Computed values

In2Se3-tet on MoSSe / r²SCAN+rVV10 / binding energy per unit area: 14.52 meV Å⁻² / vertical distance between the layers: 3.524 angstrom / interfacial dipole step ΔV: -0.009 eV